DFT results

* bare (0001) face of ruthenium, reaction Hf(MeCp)2Me(OMe) → Hf(MeCp)2(OMe)* + Me* (Hf(MeCp)2Me(OMe) = methoxo(methyl)bis(methylcyclopentadienyl)hafnium) at a full inhibitor layer of (dimethylamino)trimethylsilane (bound by SiMe3(NMe2) → SiC5H14N* + ½ H2; 1.9 per nm²), cell footprint 1.57 nm²: optB88-vdW//r²SCAN+rVV10 (remark: not checked against measurements; from a constrained structure, not a true saddle; the inhibitors move aside, over an unknown barrier; the top may be a constrained point on the way into the layer) apparent barrier (transition state vs. separated reactants) 0.23 eV, activation energy from the adsorbed state 1.08 eV, TS energy on the inhibited surface relative to that on the uninhibited surface, each at its best site 1.54 eV
* model SiOCH: methylated a-SiO2, 2.8 Si-CH3 nm⁻², 1.4 OH nm⁻², reaction [C4H10O3Si]H* + RuO4 → [C4H10O3Si]RuO3(OH)* at a full inhibitor layer of butyltrihydroxysilane (bound by Si(nBu)(OH)3 → SiC4H11O3* + H*; 2.8 per nm²), less one molecule per cell,, cell footprint 1.45 nm²: HSE06-D3(BJ)//r²SCAN+rVV10 (remark: not checked against measurements; an unconfirmed saddle; one patch of a glass that a learned potential made; the slab may have a lower form) apparent barrier (transition state vs. separated reactants) 0.77 eV, activation energy from the adsorbed state 1.59 eV